Compound  Symmetry  System  Method  Calculated band gap [eV]  experiment
Hf3TiTe8  No. 166  -  HSE06+D3(BJ)  0.00  -
Cs3K2LiBi2  No. 166  -  HSE06  0.96  -
Mg2Si  No. 129  -  WC  0.00  Mg2Si (antifluorite, Fm-3m): band gap = 0.77 eV (0 K, indirect)
CaV2Ga4  No. 139  (101) facet, slab thickness = 8.1 Å  HSE06  0.00  -
CoPdSb2  No. 164  (10-10) facet, slab thickness = 13.7 Å  HSE06  0.00  -
Mn2CrCGe  No. 140  (100) facet, slab thickness = 10.4 Å  HSE03  0.00  -
CuGaSn  No. 166  (10-11) facet, slab thickness = 11.0 Å  HISS  0.00  -
Ta2BSe2  R-3m  -  HSE06+D3(BJ)  0.00  -